With one-shot HSE06 on r2SCAN+rVV10 orbitals and geometries, we obtain for a freestanding (001)-oriented nonpolar Pbcn Hf0.5Zr0.5O2 thin film with a thickness of 4 cation layers (5.0 x 5.7 x 5.2 Å reference cell for hkl, interleaved Hf and Zr planes, uncovered surfaces) (remark: not checked against measurements; the k-mesh can miss a band edge) an electron affinity (EA) based on the bulk conduction band edge, averaged over the top and bottom surfaces of 1.96 eV. Calculations on a free-standing (110) film of 6 cation layers cut from tetragonal (P42/nmc) HfO2 (indexed on a 3.6 × 3.6 × 5.2 Å cell, at -1.5% biaxial strain, bare) with r2SCAN+rVV10 (remark: not checked against measurements; it may have no barrier to the lower form; only metastable; the k-mesh can miss a band edge) yield an electron affinity (EA) based on the bulk conduction band edge, averaged over the top and bottom surfaces of 3.30 eV.